Calculated properties

Crystal & Space group & System & Functional & Remark & Result \\
\hline
an isolated pair of neutral Ge and Tc atoms & - & lowest electronic state found, head-on collision, by centre-of-mass energy & scalar-relativistic Hartree-Fock & not checked against measurements & minimum interatomic separation R_min in a collision at 3000 eV 0.4453 Å \\
reaction AlCl* + H* → Al* + HCl* on Al-terminated γ-TiAl(110) & - & - & rev-vdW-DF2 & this method missed its lab check & ΔE‡ from the separately adsorbed reactants 2.63 eV \\
4H-silicon carbide & - & silicon divacancy (VSi–VSi), on the hexagonal site of Si and the quasi-cubic site of Si, net spin 6 μB at charge -2 and 5 μB at charge -3, in a metastable form at charge -2 and -3 & r2SCAN & the same atoms are lower as another defect; the pair isn't bound at some charges; from an extrapolated curve; such barriers missed their lab check, and real ones can be far lower & classical thermal barrier for electron capture from the 1D configuration-coordinate model, starting charge state -2 0.01 eV \\
surface reaction CNH(ads) → NH(ads) + C(ads) on Si-terminated PtSi(011) (lattice constants b < a < c) & - & - & RPBE//rev-vdW-DF2 & the surface itself rearranges & activation energy from the adsorbed reactant 2.51 eV \\
Cu2O(100) with 5.6 bridging OH/nm² (model of native copper oxide) & - & reaction HfCl4 → HfCl3* + Cl* at a full inhibitor layer of butanethiol (bound by BuSH + OH* → C4H9S* + H2O; 5.6 per nm²), 1.43 nm² cell, gas at 10 Pa & transition-state theory on r2SCAN+rVV10 & not checked against measurements; from a constrained structure, not a true saddle; the final products' energy is unknown; with estimated vibrations & log10 of the net rate per site in s⁻¹ at 150 °C, for this reaction in the absence of competing ones -39.3; log10 of the net rate per site in s⁻¹ at 250 °C, for this reaction in the absence of competing ones -31.8; log10 of the net rate per site in s⁻¹ at 350 °C, for this reaction in the absence of competing ones -26.7 \\
CH3NH(a) → CH2NH(a) + H(a) on the W(110) facet & - & - & harmonic transition-state theory on r2SCAN+rVV10//rev-vdW-DF2 & the same calculation in rev-vdW-DF2 missed its lab check on barriers & log10 k_fwd (s⁻¹) at 200 °C 7.5; log10 k_fwd (s⁻¹) at 300 °C 8.4; log10 k_fwd (s⁻¹) at 400 °C 9.0; common logarithm of the rate constant of the back reaction in s⁻¹ per site, at 300 °C and unit coverages -0.6 \\
cleavage of fluorine from surface-bound SiH2F, with SiH2 and F both staying adsorbed, on tetragonal MoSi2(112) terminated by silicon & - & - & harmonic transition-state theory on optB88-vdW//rev-vdW-DF2 & the same calculation in rev-vdW-DF2 missed its lab check on barriers & log10 k_fwd (s⁻¹) at 200 °C 4.1; log10 k_fwd (s⁻¹) at 300 °C 5.5; log10 k_fwd (s⁻¹) at 400 °C 6.5; common logarithm of the rate constant of the back reaction in s⁻¹ per site, at 300 °C and unit coverages 2.5 \\
LiIr & P-6m2, #187 & averaged over orientations, single crystal with fully diffuse surfaces & r2SCAN + a Boltzmann size-effect model & not checked against measurements; its bulk resistivity comes from a calculation that missed its lab check & resistivity at 295 K for a film thickness of 5 nm 919 μΩ·cm; resistivity at 295 K for a film thickness of 10 nm 667 μΩ·cm; resistivity at 295 K for a film thickness of 20 nm 534 μΩ·cm; resistivity at 295 K for a film thickness of 50 nm 458 μΩ·cm \\